Calculated properties

crystal & space group & system & theory & result \\
\hline
W7Cr & C2/m & - & WC & density of states within about 0.2 eV of the Fermi level 0.533 states/eV per atom \\
TiSeTe & - & two-dimensional crystal & r²SCAN & density of states within about 0.2 eV of the Fermi level 0.316 states/eV per atom; mean in-plane Young's modulus of the sheet 54.60 N/m \\